* InAl4Sb3As2 in R3m: r2SCAN lowest optical-branch frequency at the BZ center (negative for an imaginary mode) 37.55 cm^-1
* Y2NiPtC in P4/mmm: HSE06 density of states within about 0.2 eV of the Fermi energy 0.346 states/eV per atom, G_VRH 58.77 GPa, Hill Young's modulus EH 152.6 GPa, second-order elastic constant C11 225.0 GPa, second-order elastic constant C12 65.17 GPa, second-order elastic constant C13 63.58 GPa
* TiAg in P4/mmm: PET-MAD-S 1.6 (machine-learned potential) (remark: without LO-TO splitting) maximum zone-center phonon frequency (no LO-TO splitting) 216 cm^-1
* Na2MoBr6 in R-3, -4.5% uniaxial strain along [11-20]: r2SCAN+rVV10 volume 28 A^3/atom
* La2RhPd in Amm2: r2SCAN heat of formation -0.8 eV atom⁻¹
* SnC in P42/mnm: r2SCAN+D3(BJ)-ATM lowest optical-branch frequency at the BZ center (negative for an imaginary mode) 47.83 cm^-1
* Pb4CdSTe4 in R3m: HSE06 (remark: doubtful: the k-points may have missed a band edge, or a crossing of bands) calculated electronic band gap 1.0 eV
* InGaP2 in Pmn21: HISS calculated Eg (direct) 2.055 eV [measured: Ga0.5In0.5P (alloy, F-43m): band gap = 1.9 eV (298 K, direct, random alloy (disordered Ga/In))]
* B8 MgO: LDA calculated Eg (direct) 4.669 eV [measured: MgO (Fm-3m): band gap = 7.8 eV (direct)]
* SrCa3Te2S2 in Cmmm, +0.75% biaxial strain in the (001) plane: HSE06 calculated electronic band gap 2.7 eV
* Sn3Si5 in I-42m: r2SCAN volume 25 A^3/atom
* KBaHgSb in F-43m: PBEsol bulk modulus K 26 GPa
* MgScTi in P4/nmm, on the lattice of MgScZr: optB88-vdW density of states within about 0.2 eV of the Fermi energy 1.464 states/eV per atom
* Ni4CuAl3 in P4/mmm: LDA density of states within about 0.2 eV of the Fermi energy 0.458 states/eV per atom
* CaTiTeO6 in P312: PBEsol bulk modulus K 106 GPa
* Cu3Ga in Pm-3m: rMS-RPBEl density of states within about 0.4 eV of the Fermi energy 0.294 states/eV per atom
* HfZrSnS6 in Cm, +2% biaxial strain in the (001) plane: r2SCAN+D3(BJ) calculated Eg (direct) 1.305 eV
* Ti2VBi in P4/mmm: LDA density of states within about 0.2 eV of the Fermi energy 0.855 states/eV per atom, mean carrier speed at the Fermi energy 2.980 10⁵ m/s
* WRh2Cu in Fmmm: HSE06 calculated electronic band gap 0.0 eV
* CsAlSeS in Ama2, +1% uniaxial strain along [001], other dimensions held: TM strain energy per atom 0.135 meV/atom, σ_uniaxial (tensile > 0) 0.156 GPa
* NbMoSSe3 in P3m1: LDA density of states within about 0.2 eV of the Fermi energy 0.517 states/eV per atom
* SrAs2Sc2O7 in R32: PBEsol heat of formation -2.5 eV atom⁻¹
* ZnCdHgO3 in P1: MACE-MPA-0+D3(BJ) (machine-learned potential) polycrystalline shear wave velocity 1.496 km s⁻¹, θD from the mean sound velocity 203.4 K
* SrMg2PAs in P3m1: PET-OMat-S (machine-learned potential) volume 24 A^3/atom